Simulation summary

Q: What does DFT (LDA) give for the Pd-In compound PdIn2 (Fm-3m, cubic)?
A: The minimum optical phonon frequency ω_min at the Γ point (imaginary modes negative) is 135.1 cm⁻¹.

Task: estimate the DFT-r2SCAN result for zinc selenide (ZnSe) (R3m, rhombohedral) ((0001) plane strained biaxially by -1%).
Answer: minimum optical phonon frequency ω_min at the Γ point (imaginary modes negative) 43.95 cm⁻¹